Calculated properties

Within r2SCAN with HSE06's shift, amorphous Ti39Hf31Zr19Nb11 oxide (remark: a learned potential made the glass) is found to have a calculated Tauc gap of 4.27 eV and a RI at 633 nm of 2.248.
glassy As7Sb39Te54 (at.%) was studied in r2SCAN with HSE06's shift (remark: a learned potential made the glass; this method failed a lab check: Tauc gap, between like materials), where its calculated Tauc gap equals 0.599 eV.
Within r2SCAN with HSE06's shift, amorphous Hf59Nb29Y12 oxide (remark: a learned potential made the glass) is found to have a calculated Tauc gap of 4.43 eV and a RI at 633 nm of 2.131.
Within r2SCAN with HSE06's shift, glassy As40Te10Se50 (at.%) (remark: a learned potential made the glass; this method failed a lab check: Tauc gap, between like materials) is found to have a calculated Tauc gap of 1.27 eV.
glassy (Al2O3)0.378(SiO2)0.425(Y2O3)0.197 was studied in r2SCAN with HSE06's shift (remark: a learned potential made the glass), where its calculated Tauc gap equals 6.15 eV and its RI at 633 nm equals 1.703.
Within r2SCAN with HSE06's shift, glassy Sn15Ge20Sb35S30 (at.%) (remark: a learned potential made the glass; this method failed a lab check: Tauc gap, between like materials) is found to have a calculated Tauc gap of 0.254 eV.
a-Si₀.₆₅La₀.₁₈Ti₀.₁₁Zr₀.₀₆Ox was studied in r2SCAN with HSE06's shift (remark: a learned potential made the glass), where its calculated Tauc gap equals 4.62 eV and its RI at 633 nm equals 1.706.
amorphous As42Te58 was studied in r2SCAN with HSE06's shift (remark: a learned potential made the glass; this method failed a lab check: Tauc gap, between like materials), where its calculated Tauc gap equals 0.603 eV.
Within r2SCAN with HSE06's shift, glassy Al0.51Si0.49O0.819N0.618 (remark: a learned potential made the glass) is found to have a calculated Tauc gap of 5.03 eV and a RI at 633 nm of 1.792.
Within r2SCAN with HSE06's shift, glassy Ge40As10Sb5Te45 (at.%) (remark: a learned potential made the glass; this method failed a lab check: Tauc gap, between like materials) is found to have a calculated Tauc gap of 0.356 eV.
glassy Ge26Te24S50 (at.%) was studied in r2SCAN with HSE06's shift (remark: a learned potential made the glass; this method failed a lab check: Tauc gap, between like materials), where its calculated Tauc gap equals 1.30 eV.
Within r2SCAN with HSE06's shift, glassy (SiO2)0.74(La2O3)0.105(TiO2)0.155 (remark: a learned potential made the glass) is found to have a calculated Tauc gap of 4.66 eV and a RI at 633 nm of 1.682.
glassy Si0.69Mg0.31O1.127N0.376 was studied in r2SCAN with HSE06's shift (remark: a learned potential made the glass), where its calculated Tauc gap equals 5.21 eV and its RI at 633 nm equals 1.681.
Within r2SCAN with HSE06's shift, glassy (Al2O3)0.594(B2O3)0.292(SiO2)0.113 (remark: a learned potential made the glass) is found to have a calculated Tauc gap of 6.28 eV and a RI at 633 nm of 1.592.
glassy (B2O3)0.408(GeO2)0.254(SiO2)0.254(ZnO)0.085 was studied in r2SCAN with HSE06's shift (remark: a learned potential made the glass), where its calculated Tauc gap equals 6.12 eV and its RI at 633 nm equals 1.509.
glassy Ge30Te20Se50 (at.%) was studied in r2SCAN with HSE06's shift (remark: a learned potential made the glass; this method failed a lab check: Tauc gap, between like materials), where its calculated Tauc gap equals 1.16 eV.
glassy (ZrO2)0.742(Nb2O5)0.145(Bi2O3)0.113 was studied in r2SCAN with HSE06's shift (remark: a learned potential made the glass), where its calculated Tauc gap equals 4.05 eV and its RI at 633 nm equals 2.264.
Within r2SCAN with HSE06's shift, amorphous As36Sb20Ge14Te30 (remark: a learned potential made the glass; this method failed a lab check: Tauc gap, between like materials) is found to have a calculated Tauc gap of 0.562 eV.
Within r2SCAN with HSE06's shift, amorphous Si56K30Na14 oxide (remark: a learned potential made the glass) is found to have a calculated Tauc gap of 5.56 eV and a RI at 633 nm of 1.499.
Within r2SCAN with HSE06's shift, glassy Ge20Si10Sb40S30 (at.%) (remark: a learned potential made the glass; this method failed a lab check: Tauc gap, between like materials) is found to have a calculated Tauc gap of 0.548 eV.
glassy (Bi2O3)0.333(ZrO2)0.547(HfO2)0.12 was studied in r2SCAN with HSE06's shift (remark: a learned potential made the glass), where its calculated Tauc gap equals 3.54 eV and its RI at 633 nm equals 2.318.
Within r2SCAN with HSE06's shift, glassy Ge36Te29Se35 (at.%) (remark: a learned potential made the glass; this method failed a lab check: Tauc gap, between like materials) is found to have a calculated Tauc gap of 0.810 eV.
glassy (La2O3)0.613(Nb2O5)0.274(HfO2)0.113 was studied in r2SCAN with HSE06's shift (remark: a learned potential made the glass), where its calculated Tauc gap equals 4.67 eV and its RI at 633 nm equals 2.102.
glassy Si0.62Al0.38O1.431N0.253 was studied in r2SCAN with HSE06's shift (remark: a learned potential made the glass), where its calculated Tauc gap equals 5.83 eV and its RI at 633 nm equals 1.622.
Within r2SCAN with HSE06's shift, glassy (SiO2)0.947(B2O3)0.053 (remark: a learned potential made the glass) is found to have a calculated Tauc gap of 8.30 eV and a RI at 633 nm of 1.453.
amorphous Al50Si50 oxynitride with 8% N was studied in r2SCAN with HSE06's shift (remark: a learned potential made the glass), where its calculated Tauc gap equals 5.93 eV and its RI at 633 nm equals 1.602.
Within r2SCAN with HSE06's shift, glassy SiO0.317N1.122 (remark: a learned potential made the glass) is found to have a calculated Tauc gap of 4.70 eV and a RI at 633 nm of 1.918.
glassy (HfO2)0.726(Al2O3)0.274 was studied in r2SCAN with HSE06's shift (remark: a learned potential made the glass), where its calculated Tauc gap equals 5.74 eV and its RI at 633 nm equals 1.951.
Within r2SCAN with HSE06's shift, glassy Ge50Si11Se39 (at.%) (remark: a learned potential made the glass; this method failed a lab check: Tauc gap, between like materials) is found to have a calculated Tauc gap of 0.888 eV.
glassy (HfO2)0.901(Lu2O3)0.099 was studied in r2SCAN with HSE06's shift (remark: a learned potential made the glass), where its calculated Tauc gap equals 5.41 eV and its RI at 633 nm equals 2.083.
Within r2SCAN with HSE06's shift, glassy (ZrO2)0.675(Bi2O3)0.325 (remark: a learned potential made the glass) is found to have a calculated Tauc gap of 3.66 eV and a RI at 633 nm of 2.294.
a-Si₀.₅₆Y₀.₃Al₀.₁₄Ox was studied in r2SCAN with HSE06's shift (remark: a learned potential made the glass), where its calculated Tauc gap equals 6.40 eV and its RI at 633 nm equals 1.678.